ScHfN (P-6m2) by PET-OMat-S (machine-learned potential) -> lowest zone-center optical phonon frequency (negative if imaginary) 44.15 1/cm
Au$_{2}$HgPbTe$_{4}$ (I-42m) by MACE-MPA-0 (machine-learned potential) -> lowest zone-center optical phonon frequency (negative if imaginary) 18.93 1/cm
HgTe (P4$_{2}$/mnm), +1% (001) biaxial strain by LDA -> lowest zone-center optical phonon frequency (negative if imaginary) 11.08 1/cm
AuCuGa$_{2}$O$_{4}$ (P-6m2), P = 4 GPa by MACE-MPA-0 (machine-learned potential) -> lowest zone-center optical phonon frequency (negative if imaginary) 46.17 1/cm